Simulation summary

Crystal; Case; Theory; Integrated spin density on the cyclopentadienyl moiety (Hirshfeld partitioning); Minimum Hirshfeld spin population on a single CO ligand; Highest spin population of a single coordinated CO from Hirshfeld analysis; Hirshfeld α−β population summed over the PF3 ligand
gaseous MnCp(CO)2(PF3)⁺; doublet, cation of: dicarbonyl(cyclopentadienyl)(trifluorophosphine)manganese; ωB97X-D3(BJ); 0.01; 0.04; 0.05; -0.01